compound, space group, theory, CBM effective mass [m_e]
Nd2O2S, P-3m1, r2SCAN, 0.67
ScOF, P21/c, r2SCAN, 5.80
phosgenite-type Pb2CO3Br2, -, r2SCAN, 0.54
monoclinic Bi2YLi3Se6, C2/m, r2SCAN, 0.46
monoclinic NpSrNa2O4, P2/m, r2SCAN, 3.40
tetragonal GaAg2BSe4, I-4, r2SCAN, 0.14
BeCN2, Cm, r2SCAN+rVV10, 1.10
BaIn2ZrF8, P2/m, r2SCAN, 0.71
hexagonal Sc2TlKS4, P-6m2, r2SCAN, 0.96
tetragonal VMnMgF6, P42nm, r2SCAN+U, 0.56
monoclinic NpSrRa2O6, P21/c, r2SCAN, 40.00
monoclinic MnAgCsBr4, P21/m, r2SCAN+U+rVV10, 0.39